Computed values

Ag3CuBr8 (R-3m, #166), at 2 GPa / LDA / calculated E_gap: 0.00 eV
SnPtS4 (P3m1, #156) / PET-OMAD-S+D3(BJ) (machine-learned potential) (remark: doubtful: it relaxed to a cell whose proportions differ from the given one's by over 8%) / second-order elastic constant C44: 20.39 GPa / Poisson's ratio (Hill): 0.280